Relaxed structures from a DFT study of these cases:
- an O vacancy with added H and F near the interface of Al2O3 on GaN(0001)
- an O vacancy near the interface of Al2O3 on GaN(0001)

They can include metastable forms and reference structures, such as a clean host or a free molecule. Learned potentials proposed many of the starting structures, and made any amorphous part.

A periodic cell (Al52FGa75H5N75O78), relaxed in r2SCAN:
286
Lattice="11.4785 0 0 -0.4415 11.47 0 -0.3313 -0.3754 23.6772" pbc="T T T"
N 7.861 5.5 0.02
N 0.796 10.093 0.024
N 8.738 2.459 0.097
N 2.524 4.007 0.082
N 10.956 4.789 0.121
N 4.753 6.268 0.15
N 6.962 8.557 0.141
N 6.54 0.174 0.222
N 0.338 1.691 0.179
N 1.687 7.064 0.239
N 3.906 9.368 0.186
N 10.049 7.837 0.273
N 9.159 10.892 0.276
Ga 5.163 1.488 0.673
Ga 2.158 2.194 0.706
Ga 7.355 3.74 0.673
Ga 4.316 4.47 0.747
Ga 2.546 10.63 0.748
Ga 8.3 0.734 0.848
Ga 10.474 3.008 0.765
Ga 1.226 5.247 0.805
Ga 9.575 6.009 0.798
Ga 6.556 6.753 0.77
Ga 3.484 7.572 0.816
Ga 0.345 8.36 0.826
Ga 5.671 9.832 0.829
Ga 10.969 11.342 0.797
Ga 8.686 9.085 0.88
N 5.186 1.443 2.656
N 2.113 2.2 2.668
N 10.5 2.97 2.711
N 7.395 3.73 2.666
N 4.31 4.491 2.705
N 1.227 5.264 2.739
N 9.608 6.016 2.743
N 6.53 6.787 2.726
N 3.439 7.562 2.749
N 2.541 10.622 2.705
N 10.953 11.374 2.734
N 8.286 0.692 2.771
N 0.353 8.331 2.757
N 8.721 9.091 2.799
N 5.649 9.855 2.76
Ga 3.434 0.936 3.343
Ga 5.64 3.214 3.332
Ga 6.506 0.186 3.369
Ga 0.353 1.697 3.356
Ga 8.725 2.483 3.368
Ga 2.55 3.975 3.355
Ga 10.939 4.748 3.378
Ga 7.839 5.497 3.361
Ga 4.763 6.271 3.359
Ga 1.673 7.045 3.389
Ga 10.057 7.803 3.385
Ga 6.956 8.568 3.407
Ga 3.87 9.356 3.373
Ga 0.795 10.112 3.398
Ga 9.177 10.884 3.396
N 6.514 0.176 5.32
N 3.427 0.931 5.304
N 0.346 1.688 5.313
N 8.735 2.461 5.325
N 5.642 3.214 5.295
N 2.542 3.976 5.313
N 10.94 4.742 5.33
N 7.845 5.509 5.317
N 4.758 6.283 5.318
N 1.662 7.038 5.337
N 10.058 7.802 5.335
N 3.867 9.351 5.328
N 0.782 10.101 5.341
N 9.178 10.875 5.345
N 6.963 8.582 5.353
Ga 4.314 4.487 5.925
Ga 3.427 7.562 5.947
Ga 11.386 -0.089 5.983
Ga 8.282 0.674 5.967
Ga 5.186 1.44 5.957
Ga 2.104 2.195 5.969
Ga 10.505 2.957 5.97
Ga 7.402 3.726 5.952
Ga 1.223 5.25 5.973
Ga 9.614 6.016 5.958
Ga 6.53 6.79 5.953
Ga 0.339 8.317 5.978
Ga 8.743 9.086 5.974
Ga 5.633 9.868 5.966
Ga 2.542 10.626 5.971
N -0.085 -0.106 7.942
N 8.278 0.656 7.931
N 5.174 1.44 7.918
N 2.097 2.191 7.939
N 10.51 2.944 7.935
N 7.404 3.721 7.914
N 4.315 4.495 7.882
N 1.215 5.245 7.949
N 9.612 6.009 7.915
N 6.54 6.808 7.918
N 3.415 7.567 7.913
N 0.335 8.307 7.937
N 8.757 9.081 7.934
N 5.629 9.881 7.931
N 2.528 10.623 7.93
Ga 8.738 2.435 8.536
Ga 5.629 3.218 8.525
Ga 2.565 3.971 8.54
Ga 7.856 5.504 8.532
Ga 4.756 6.284 8.461
Ga 1.65 7.038 8.549
Ga 6.976 8.621 8.516
Ga 3.858 9.363 8.528
Ga 6.503 0.201 8.595
Ga 3.42 0.924 8.586
Ga 0.342 1.66 8.606
Ga 10.911 4.733 8.576
Ga 10.06 7.776 8.582
Ga 0.78 10.076 8.602
Ga 9.188 10.873 8.574
N 4.771 6.322 10.423
N 8.744 2.428 10.485
N 5.625 3.237 10.484
N 2.611 3.971 10.519
N 7.828 5.504 10.518
N 10.062 7.737 10.55
N 6.986 8.662 10.494
N 3.846 9.363 10.502
N 9.208 10.873 10.528
N 6.461 0.246 10.588
N 3.394 0.914 10.566
N 0.331 1.618 10.604
N 10.882 4.727 10.57
N 1.67 7.009 10.569
N 0.792 10.007 10.576
Ga 6.536 6.858 10.91
Ga 7.409 3.688 11.035
Ga 1.223 5.192 11.024
Ga 3.444 7.572 10.953
Ga 10.482 2.912 11.132
Ga 4.378 4.558 11.088
Ga 8.79 9.102 11.088
Ga 5.614 9.91 11.092
Ga 8.286 0.654 11.193
Ga 5.092 1.533 11.236
Ga 2.092 2.203 11.158
Ga 2.515 10.601 11.204
Ga 9.549 5.999 11.277
Ga 0.327 8.233 11.257
Ga -0.516 11.269 11.277
H 8.366 0.617 12.729
O 7.355 3.318 12.884
O 5.004 4.927 12.919
O 1.164 5.007 12.878
O 6.562 7.183 12.866
O 9.054 8.955 12.932
O 5.291 9.838 12.925
O 1.819 2.395 13
F 3.879 7.421 12.957
O 4.575 2.19 13.082
O 10.436 2.979 13.094
O -0.248 10.708 13.085
O 2.565 10.801 13.103
O 9.012 6.097 13.165
H 6.299 6.279 13.152
O 0.21 7.851 13.193
Al 5.714 3.403 13.727
Al 8.243 7.65 13.74
Al 0.57 3.529 13.786
Al 8.797 2.867 13.867
Al 0.818 6.364 13.951
Al 5.277 8.346 13.961
Al 4.137 10.801 13.982
Al 10.595 9.227 14.057
Al 4.005 5.72 14.209
Al 3.018 2.409 14.336
Al 1.131 11.175 14.275
O 8.652 1.33 14.776
O 2.397 6.276 14.819
O 6.965 8.571 14.838
O 5.558 0.435 14.94
O -0.298 5.226 14.854
Al 9.337 5.688 14.943
O 4.073 3.987 14.982
O 5.093 6.826 15.05
O 4.21 9.36 15.045
O 0.425 0.811 15.133
O 9.62 7.613 15.115
O 3.099 0.777 15.178
O 8.942 3.975 15.187
O 0.717 9.674 15.234
O 9.442 10.24 15.207
O 6.558 2.986 15.263
O 1.477 3.133 15.314
Al 10.162 0.497 15.368
Al 7.02 1.153 15.572
O 7.497 5.91 15.617
Al 7.97 9.618 15.939
Al 6.517 7.284 16.186
Al 7.445 4.199 16.312
Al 4.507 0.849 16.466
O 7.238 11.058 16.541
Al 0.69 1.99 16.581
Al 2.332 6.527 16.583
Al -0.193 5.06 16.654
O 10.374 1.417 16.837
Al 4.343 4.049 16.765
Al 4.031 9.152 16.756
O 9.678 5.806 16.935
O 2.524 8.242 16.893
Al 0.948 9.185 16.901
O 0.667 6.503 16.977
Al 9.629 7.597 17.055
O 7.954 8.239 17.073
O 6.15 1.412 17.177
O 3.846 2.419 17.201
O 5.929 4.578 17.401
O 3.215 5.276 17.445
O 5.307 8.022 17.358
O 10.74 8.941 17.424
O 0 3.532 17.467
O 3.972 10.782 17.454
O 8.503 3.799 17.773
Al 9.594 2.453 17.995
Al 7.159 0.357 18.063
O 1.562 1.408 18.08
O 1.546 9.903 18.476
O 8.508 1.19 18.718
Al 9.052 5.346 18.698
Al 3.284 2.33 18.899
O 9.696 7.214 18.967
Al 5.067 7.684 19.095
Al 10.275 9.342 19.12
Al 1.538 0.017 19.215
O 5.91 10.806 19.245
O 2.13 3.688 19.309
Al 5.888 4.651 19.253
O 8.675 10.134 19.325
O -0.627 11.053 19.305
Al 0.316 3.482 19.377
O 10.726 4.97 19.382
Al 2.925 5.328 19.402
O 4.641 6.024 19.45
O 3.744 8.843 19.371
Al 4.096 10.688 19.372
O 10.575 2.208 19.486
O 1.688 6.66 19.466
O 3.404 0.636 19.585
O 4.782 3.277 19.639
Al 1.94 8.469 19.635
Al 9.859 0.522 19.673
O 7.545 5.214 19.706
Al -0.189 6.672 19.786
O 6.51 8.107 19.927
Al 7.117 9.701 19.869
O 0.113 8.507 20.046
O 1.583 -0.255 21.13
O 6.731 2.102 21.309
O 0.54 3.644 21.291
O 3.04 5.132 21.302
O 3.974 10.634 21.311
O 9.313 0.637 21.395
O 2.042 8.679 21.448
O 5.805 4.773 21.489
O 10.772 6.314 21.52
O 3.403 2.296 21.559
Al 5.229 2.934 21.556
O 8.971 3.862 21.565
O 7.247 9.768 21.631
Al 3.165 0.476 21.69
Al 7.61 5.137 21.659
O 8.022 6.931 21.712
O 4.823 7.658 21.714
O 10.029 9.275 21.709
Al 0.48 9.614 21.768
Al 8.34 2.142 21.893
Al 2.231 3.644 21.884
Al 10.611 4.522 21.931
Al 6.634 8.078 21.892
Al 4.477 5.904 21.97
Al 3.661 9.019 22.02
Al 9.633 7.531 22.128
Al 8.769 10.489 22.142
H -0.012 1.292 22.835
H 6.245 -0.232 22.878
H 1.354 6.71 22.895
N 3.095 0.512 23.647
N 5.263 2.869 23.631

A periodic cell (Al52FGa75H5N75O78), relaxed in r2SCAN:
286
Lattice="11.4785 0 0 -0.4415 11.47 0 -0.3313 -0.3754 23.6772" pbc="T T T"
N 7.86 5.499 0.017
N 0.799 10.089 0.019
N 8.738 2.459 0.096
N 2.523 4.007 0.085
N 10.955 4.788 0.122
N 6.962 8.555 0.138
N 6.541 0.174 0.222
N 0.338 1.689 0.179
N 4.753 6.269 0.15
N 1.686 7.062 0.24
N 3.91 9.366 0.189
N 10.049 7.835 0.269
N 9.16 10.889 0.273
Ga 5.164 1.488 0.677
Ga 2.158 2.192 0.709
Ga 7.355 3.74 0.675
Ga 8.301 0.733 0.848
Ga 10.473 3.006 0.768
Ga 4.316 4.47 0.75
Ga 1.224 5.246 0.81
Ga 9.574 6.008 0.799
Ga 6.557 6.752 0.772
Ga 3.482 7.57 0.82
Ga 0.344 8.358 0.827
Ga 5.675 9.832 0.833
Ga 2.546 10.628 0.75
Ga 10.97 11.339 0.796
Ga 8.687 9.083 0.88
N 5.184 1.442 2.658
N 2.11 2.198 2.669
N 10.496 2.969 2.712
N 7.392 3.729 2.666
N 4.307 4.489 2.705
N 1.224 5.263 2.743
N 9.605 6.015 2.742
N 6.527 6.785 2.725
N 2.539 10.619 2.705
N 10.95 11.372 2.732
N 8.284 0.69 2.77
N 3.436 7.56 2.751
N 0.349 8.329 2.758
N 8.719 9.088 2.798
N 5.647 9.854 2.761
Ga 3.431 0.934 3.344
Ga 5.638 3.213 3.336
Ga 6.505 0.184 3.371
Ga 0.349 1.695 3.358
Ga 8.721 2.482 3.372
Ga 2.547 3.973 3.359
Ga 10.934 4.747 3.382
Ga 7.836 5.495 3.363
Ga 4.76 6.269 3.362
Ga 1.669 7.043 3.393
Ga 10.053 7.8 3.389
Ga 6.954 8.565 3.408
Ga 3.868 9.354 3.376
Ga 0.792 10.11 3.4
Ga 9.174 10.881 3.397
N 6.51 0.172 5.321
N 3.421 0.926 5.303
N 0.339 1.685 5.314
N 8.729 2.461 5.328
N 5.637 3.214 5.298
N 2.537 3.974 5.316
N 10.931 4.741 5.333
N 7.84 5.507 5.316
N 4.752 6.28 5.317
N 1.656 7.036 5.34
N 10.05 7.798 5.338
N 3.862 9.347 5.329
N 0.776 10.098 5.342
N 9.172 10.872 5.345
N 6.957 8.579 5.351
Ga 4.309 4.487 5.931
Ga 11.379 -0.093 5.985
Ga 8.277 0.672 5.968
Ga 5.18 1.437 5.954
Ga 2.098 2.191 5.969
Ga 10.498 2.956 5.974
Ga 7.398 3.728 5.96
Ga 1.215 5.248 5.974
Ga 9.603 6.013 5.969
Ga 6.524 6.787 5.953
Ga 3.423 7.557 5.952
Ga 0.332 8.313 5.98
Ga 8.735 9.083 5.978
Ga 5.629 9.863 5.969
Ga 2.536 10.621 5.972
N -0.095 -0.11 7.943
N 8.271 0.656 7.93
N 5.165 1.435 7.912
N 2.088 2.184 7.937
N 10.502 2.943 7.939
N 7.399 3.726 7.921
N 4.308 4.496 7.887
N 1.202 5.242 7.949
N 9.595 6.006 7.928
N 6.53 6.805 7.907
N 3.409 7.561 7.917
N 0.325 8.303 7.938
N 8.744 9.077 7.935
N 5.622 9.875 7.93
N 2.52 10.617 7.93
Ga 8.729 2.436 8.539
Ga 5.623 3.211 8.518
Ga 2.553 3.967 8.531
Ga 4.761 6.287 8.476
Ga 1.642 7.033 8.548
Ga 6.964 8.604 8.531
Ga 3.851 9.357 8.53
Ga 6.496 0.196 8.586
Ga 3.413 0.917 8.583
Ga 0.331 1.655 8.605
Ga 10.898 4.734 8.583
Ga 7.831 5.517 8.561
Ga 10.047 7.776 8.585
Ga 0.771 10.072 8.601
Ga 9.176 10.867 8.574
N 4.766 6.32 10.431
N 8.735 2.429 10.489
N 5.618 3.222 10.473
N 2.591 3.96 10.505
N 7.796 5.519 10.543
N 6.966 8.646 10.484
N 3.837 9.354 10.507
N 9.193 10.869 10.528
N 6.454 0.245 10.572
N 3.388 0.903 10.564
N 0.32 1.611 10.605
N 10.872 4.728 10.584
N 1.656 7.003 10.568
N 10.046 7.74 10.552
N 0.783 10.003 10.575
Ga 3.433 7.56 10.947
Ga 7.397 3.697 11.032
Ga 4.362 4.545 11.043
Ga 1.215 5.188 11.027
Ga 2.085 2.192 11.145
Ga 10.473 2.909 11.131
Ga 6.499 6.853 11.088
Ga 8.758 9.097 11.091
Ga 5.614 9.907 11.077
Ga 8.274 0.652 11.191
Ga 5.09 1.519 11.226
Ga 2.507 10.59 11.206
Ga 9.527 6.003 11.276
Ga 0.311 8.23 11.251
Ga -0.532 11.258 11.274
H 8.336 0.6 12.729
O 7.351 3.311 12.877
O 4.908 4.84 12.861
O 1.212 5.008 12.898
O 6.529 7.358 12.895
O 9.031 8.955 12.941
O 5.263 9.92 12.911
O 1.831 2.387 12.993
F 3.859 7.357 12.989
O 4.598 2.122 13.09
O 10.443 2.985 13.102
O -0.272 10.688 13.083
O 2.543 10.781 13.109
O 8.995 6.116 13.161
O 0.197 7.843 13.188
Al 5.708 3.389 13.695
Al 8.135 7.645 13.669
Al 0.588 3.515 13.78
Al 8.795 2.891 13.863
Al 5.377 8.395 13.855
Al 0.806 6.369 13.953
Al 10.554 9.196 14.048
Al 4.107 10.813 14.011
Al 3.909 5.652 14.077
Al 3.031 2.379 14.324
Al 1.106 11.142 14.256
O 8.658 1.353 14.775
O -0.31 5.242 14.854
Al 9.318 5.729 14.925
O 2.385 6.28 14.852
O 6.948 8.593 14.918
O 5.577 0.405 14.977
O 4.042 3.973 14.962
O 4.245 9.3 15.038
O 0.441 0.803 15.129
O 5.029 6.75 15.092
O 9.625 7.629 15.127
O 3.133 0.751 15.172
O 8.92 4.012 15.174
O 0.727 9.659 15.232
O 9.457 10.258 15.202
O 6.541 2.994 15.252
O 1.479 3.119 15.311
Al 10.172 0.514 15.351
Al 7.03 1.166 15.574
O 7.474 5.937 15.651
H 4.38 7.144 15.686
Al 8.005 9.652 15.953
Al 7.431 4.207 16.309
Al 6.66 7.359 16.275
Al 4.527 0.866 16.471
Al 0.696 1.988 16.578
Al 2.254 6.507 16.623
O 7.266 11.084 16.559
Al 4.33 4.051 16.742
Al -0.24 5.052 16.65
O 10.381 1.422 16.828
Al 4.029 9.19 16.769
O 9.646 5.813 16.945
O 2.538 8.227 16.885
Al 0.959 9.209 16.901
O 0.598 6.512 17.005
Al 9.688 7.606 17.055
O 8.014 8.287 17.119
O 6.165 1.434 17.186
O 3.845 2.423 17.197
O 5.304 7.997 17.327
O 5.914 4.568 17.397
O 3.205 5.282 17.434
O 10.761 8.969 17.435
O -0.002 3.534 17.463
O 3.982 10.803 17.459
O 8.503 3.793 17.766
Al 9.602 2.454 17.994
Al 7.171 0.379 18.074
O 1.569 1.407 18.077
O 1.57 9.91 18.471
O 8.521 1.201 18.733
Al 9.048 5.344 18.696
Al 3.286 2.333 18.897
O 9.72 7.237 18.971
Al 5.069 7.678 19.094
Al 10.278 9.337 19.136
Al 1.547 0.02 19.218
Al 5.886 4.642 19.246
O 5.918 10.815 19.244
O 2.131 3.693 19.3
O 3.759 8.851 19.34
O 8.684 10.146 19.334
O -0.616 11.051 19.314
Al 0.319 3.49 19.377
O 10.725 4.976 19.375
Al 2.932 5.324 19.408
O 4.644 6.02 19.436
Al 4.106 10.7 19.384
O 10.59 2.208 19.484
O 1.702 6.664 19.45
O 3.411 0.641 19.587
O 4.778 3.276 19.641
Al 1.954 8.474 19.634
Al 9.872 0.524 19.68
O 7.541 5.218 19.696
Al -0.179 6.675 19.785
O 6.519 8.111 19.902
Al 7.124 9.708 19.867
O 0.135 8.514 20.051
O 1.595 -0.26 21.129
O 6.732 2.105 21.305
O 0.544 3.655 21.288
O 3.043 5.133 21.301
O 3.982 10.632 21.309
O 9.318 0.639 21.399
O 2.063 8.677 21.443
O 5.805 4.775 21.486
O 10.779 6.315 21.517
O 3.401 2.298 21.562
Al 5.23 2.934 21.561
O 8.973 3.864 21.56
O 7.247 9.766 21.628
Al 3.168 0.477 21.697
Al 7.609 5.136 21.66
O 8.024 6.93 21.703
O 4.83 7.659 21.698
O 10.03 9.271 21.697
Al 0.49 9.608 21.764
Al 8.341 2.143 21.893
Al 2.232 3.645 21.891
Al 10.613 4.524 21.934
Al 6.64 8.078 21.892
Al 4.48 5.904 21.975
Al 3.673 9.02 22.03
Al 9.636 7.53 22.125
Al 8.772 10.488 22.14
H -0.013 1.292 22.835
H 6.246 -0.232 22.879
H 1.353 6.706 22.897
N 3.097 0.51 23.649
N 5.263 2.869 23.63

A periodic cell (Al52FGa75H5N75O78, charge +2), relaxed in r2SCAN:
286
Lattice="11.4785 0 0 -0.4415 11.47 0 -0.3313 -0.3754 23.6772" pbc="T T T"
N 7.857 5.5 0.035
N 0.792 10.098 0.05
N 8.735 2.459 0.115
N 2.52 4.009 0.099
N 10.953 4.788 0.142
N 6.535 0.175 0.238
N 0.333 1.692 0.202
N 4.748 6.268 0.167
N 6.957 8.556 0.151
N 3.899 9.367 0.191
N 1.68 7.065 0.256
N 10.046 7.834 0.282
N 9.155 10.891 0.295
Ga 5.159 1.489 0.684
Ga 2.154 2.196 0.719
Ga 7.352 3.74 0.683
Ga 10.469 3.008 0.781
Ga 4.312 4.471 0.76
Ga 1.223 5.249 0.82
Ga 9.571 6.009 0.809
Ga 6.553 6.753 0.778
Ga 3.478 7.575 0.825
Ga 0.34 8.361 0.838
Ga 5.664 9.831 0.833
Ga 2.544 10.632 0.76
Ga 10.963 11.344 0.814
Ga 8.295 0.734 0.86
Ga 8.682 9.083 0.888
N 5.182 1.445 2.673
N 2.109 2.203 2.687
N 10.496 2.973 2.731
N 7.392 3.731 2.682
N 4.306 4.492 2.722
N 6.526 6.788 2.738
N 2.539 10.623 2.722
N 8.283 0.693 2.786
N 1.225 5.266 2.758
N 9.606 6.018 2.757
N 3.435 7.564 2.763
N 0.35 8.332 2.773
N 8.718 9.091 2.811
N 5.644 9.856 2.77
N 10.949 11.376 2.753
Ga 5.637 3.216 3.341
Ga 6.503 0.186 3.374
Ga 3.431 0.938 3.351
Ga 0.349 1.7 3.366
Ga 8.72 2.485 3.377
Ga 2.547 3.977 3.367
Ga 10.936 4.751 3.389
Ga 7.835 5.499 3.366
Ga 4.759 6.274 3.365
Ga 1.67 7.047 3.398
Ga 10.053 7.804 3.393
Ga 6.952 8.57 3.41
Ga 3.868 9.357 3.381
Ga 0.792 10.113 3.406
Ga 9.172 10.884 3.403
N 6.511 0.178 5.329
N 3.422 0.933 5.315
N 0.343 1.691 5.327
N 8.731 2.465 5.339
N 5.638 3.219 5.308
N 2.539 3.98 5.331
N 10.936 4.746 5.346
N 7.842 5.512 5.324
N 4.755 6.287 5.326
N 10.055 7.804 5.347
N 3.864 9.353 5.34
N 1.661 7.04 5.352
N 6.959 8.586 5.359
N 0.78 10.103 5.353
N 9.175 10.879 5.356
Ga 4.314 4.494 5.93
Ga 11.383 -0.088 5.986
Ga 8.278 0.677 5.969
Ga 5.183 1.442 5.956
Ga 2.101 2.197 5.974
Ga 10.501 2.96 5.974
Ga 7.399 3.733 5.958
Ga 1.219 5.254 5.979
Ga 9.606 6.019 5.964
Ga 6.527 6.793 5.951
Ga 3.428 7.563 5.954
Ga 0.337 8.318 5.98
Ga 8.739 9.088 5.975
Ga 5.632 9.869 5.969
Ga 2.539 10.627 5.974
N -0.084 -0.104 7.947
N 8.275 0.662 7.934
N 5.17 1.441 7.916
N 2.094 2.194 7.945
N 10.51 2.947 7.942
N 7.403 3.73 7.92
N 4.315 4.504 7.888
N 9.603 6.013 7.924
N 6.538 6.81 7.906
N 3.419 7.567 7.923
N 0.338 8.307 7.941
N 8.755 9.085 7.934
N 5.629 9.881 7.934
N 2.527 10.624 7.934
N 1.211 5.25 7.961
Ga 8.734 2.443 8.537
Ga 5.628 3.219 8.515
Ga 2.567 3.975 8.532
Ga 7.839 5.521 8.549
Ga 4.773 6.292 8.476
Ga 1.655 7.043 8.548
Ga 6.973 8.609 8.522
Ga 3.858 9.366 8.528
Ga 6.499 0.202 8.587
Ga 3.418 0.925 8.582
Ga 0.338 1.662 8.605
Ga 10.901 4.739 8.57
Ga 10.057 7.782 8.573
Ga 0.78 10.078 8.6
Ga 9.185 10.877 8.569
N 4.784 6.326 10.43
N 8.739 2.443 10.484
N 5.62 3.235 10.465
N 2.604 3.976 10.503
N 7.808 5.521 10.524
N 10.065 7.745 10.537
N 6.985 8.652 10.47
N 3.845 9.364 10.501
N 9.205 10.887 10.522
N 6.455 0.25 10.575
N 3.389 0.914 10.556
N 0.332 1.629 10.602
N 10.881 4.736 10.561
N 1.677 7.016 10.568
N 0.793 10.01 10.571
Ga 3.458 7.569 10.937
Ga 7.397 3.705 11.026
Ga 1.222 5.199 11.012
Ga 10.478 2.92 11.127
Ga 4.374 4.557 11.061
Ga 6.526 6.857 11.084
Ga 8.778 9.11 11.072
Ga 5.631 9.902 11.077
Ga 8.279 0.665 11.187
Ga 5.092 1.532 11.215
Ga 2.098 2.208 11.156
Ga 9.539 6.008 11.243
Ga 0.323 8.238 11.246
Ga 2.518 10.602 11.204
Ga -0.518 11.274 11.27
H 8.349 0.632 12.726
O 7.334 3.327 12.867
O 4.892 4.848 12.876
O 1.171 5.02 12.861
O 6.611 7.335 12.879
F 3.87 7.382 12.927
O 9.101 8.988 12.909
O 5.297 9.859 12.896
O 4.6 2.112 13.045
O 1.833 2.419 12.992
O 10.428 3.004 13.083
O 9.048 6.123 13.117
O -0.226 10.726 13.066
O 2.577 10.797 13.097
O 0.233 7.854 13.174
Al 5.677 3.367 13.693
Al 8.207 7.697 13.655
Al 8.776 2.873 13.849
Al 0.575 3.542 13.782
Al 0.851 6.374 13.941
Al 5.369 8.313 13.879
Al 10.61 9.249 14.036
Al 4.155 10.762 13.973
Al 4.017 5.73 14.174
Al 1.146 11.188 14.273
Al 3.001 2.413 14.356
O 8.659 1.344 14.775
O -0.27 5.212 14.837
Al 9.428 5.711 14.849
H 6.76 5.809 14.794
O 2.413 6.271 14.815
O 5.55 0.407 14.948
O 6.969 8.614 14.878
O 4.085 3.958 14.972
O 5.128 6.795 15.046
O 4.237 9.304 15.007
O 0.423 0.829 15.107
O 8.893 4.033 15.137
O 9.599 7.595 15.091
O 3.083 0.783 15.18
O 6.558 2.967 15.233
O 0.714 9.684 15.222
O 9.46 10.241 15.194
O 1.477 3.139 15.309
Al 10.168 0.499 15.361
O 7.39 5.916 15.537
Al 7.024 1.115 15.563
Al 8.006 9.623 15.954
Al 6.47 7.414 16.226
Al 7.455 4.085 16.348
Al 4.506 0.845 16.465
Al 0.695 1.981 16.576
Al 2.311 6.519 16.584
O 7.268 11.061 16.552
Al -0.227 5.045 16.661
Al 3.999 9.159 16.719
O 10.384 1.386 16.843
Al 4.341 4.046 16.759
O 9.608 5.784 16.87
O 2.499 8.241 16.876
Al 0.934 9.197 16.895
O 0.631 6.495 16.954
Al 9.636 7.574 17.052
O 7.949 8.207 17.075
O 6.166 1.412 17.164
O 3.854 2.415 17.199
O 5.951 4.56 17.384
O 3.213 5.274 17.432
O 5.267 8.056 17.382
O 10.72 8.943 17.409
O 3.956 10.778 17.442
O -0.023 3.511 17.454
O 8.524 3.764 17.769
Al 9.629 2.43 18.007
Al 7.169 0.363 18.072
O 1.568 1.406 18.073
O 1.526 9.902 18.474
O 8.518 1.189 18.737
Al 9.048 5.334 18.702
Al 3.282 2.327 18.895
O 9.688 7.167 18.929
Al 5.04 7.695 19.125
Al 10.282 9.364 19.106
Al 1.539 0.022 19.219
O 5.904 10.808 19.243
O 2.129 3.687 19.303
Al 5.882 4.649 19.257
O 10.733 4.96 19.348
O 8.675 10.123 19.331
O -0.627 11.061 19.311
Al 0.322 3.478 19.389
Al 2.922 5.326 19.405
O 4.639 6.021 19.434
O 3.717 8.849 19.401
Al 4.089 10.687 19.377
O 10.593 2.198 19.504
O 1.681 6.657 19.453
O 3.398 0.635 19.588
O 4.78 3.276 19.637
Al 1.915 8.469 19.643
Al 9.86 0.521 19.699
O 7.544 5.195 19.702
Al -0.199 6.661 19.777
O 6.498 8.112 19.932
Al 7.111 9.706 19.88
O 0.086 8.492 20.029
O 1.577 -0.25 21.142
O 6.727 2.103 21.327
O 0.541 3.655 21.3
O 3.039 5.133 21.307
O 3.965 10.636 21.323
O 9.312 0.634 21.417
O 5.8 4.776 21.496
O 10.756 6.301 21.512
O 2.014 8.677 21.459
O 3.403 2.299 21.572
Al 5.225 2.935 21.562
O 8.971 3.859 21.578
O 7.246 9.766 21.642
Al 3.16 0.478 21.703
Al 7.607 5.133 21.666
O 8.017 6.928 21.716
O 4.812 7.655 21.718
O 10.036 9.275 21.732
Al 0.47 9.626 21.792
Al 8.336 2.14 21.908
Al 2.231 3.647 21.898
Al 6.628 8.077 21.898
Al 10.609 4.517 21.952
Al 4.472 5.902 21.986
Al 3.643 9.017 22.019
Al 9.631 7.527 22.134
Al 8.767 10.484 22.16
H 6.24 -0.228 22.894
H -0.018 1.293 22.858
H 1.348 6.711 22.912
N 3.09 0.516 23.666
N 5.259 2.871 23.651
